Task: estimate the RPBE + transition-state theory with a kT/h prefactor result for a Si DB with three C nearest neighbours near the interface of SiO2/4H-SiC, polar faces (0.8 Å into the 4H-SiC from interface 1, the Si face, (0001), of 4H-SiC against SiO2, total charge 0, reaction: Si• + HCl → Si-Cl + H) (remark: one path at one site in one model; the released atom ends up bonded, not free; the reactants have a lower arrangement; not checked against measurements).
Answer: log10 of the ZPE-corrected forward rate constant in s⁻¹ at 125 °C -3.5 and log10 of the ZPE-corrected forward rate constant in s⁻¹ at 400 °C 3.4

Task: estimate the HISS + transition-state theory with a kT/h prefactor result for a threefold-coordinated Si atom (O_3≡Si•) near the interface of SiO2 on Si(001) (model 3) (3.6 Å into the amorphous SiO2 from interface 2, total charge 0, reaction: Si• + H2O → Si-OH + H) (remark: one path at one site in one model; the released atom ends up bonded, not free; not checked against measurements).
Answer: log10 of the ZPE-corrected forward rate constant in s⁻¹ at 125 °C 1.0 and log10 of the ZPE-corrected forward rate constant in s⁻¹ at 400 °C 6.1